Simulation summary

When the reaction Ru(tmm)(CO)3 → Ru(tmm)(CO)2* + CO (Ru(tmm)(CO)3 = tricarbonyl(trimethylenemethane)ruthenium) at a full inhibitor layer of 2,2,6,6-tetramethyl-3,5-heptanedione (enol) (bound by Hthd + OH* → C11H19O2* + H2O; 1.4 per nm²) on a-SiO2 with an OH site density of 4.1 sites/nm² (1.45 nm² cell, gas at 10 Pa) is calculated with transition-state theory on optB88-vdW//r²SCAN+rVV10 (remark: not checked against measurements; an unconfirmed saddle; one patch of a glass that a learned potential made; the reference layer relaxed to a lower form; the separated products may be too high; the slab has a lower form; with estimated vibrations), the log10 of the net rate per site in s⁻¹, ignoring competing reactions (150 °C) is -19.2, the log10 of the net rate per site in s⁻¹, ignoring competing reactions (250 °C) is -15.8 and the log10 of the net rate per site in s⁻¹, ignoring competing reactions (350 °C) is -13.6.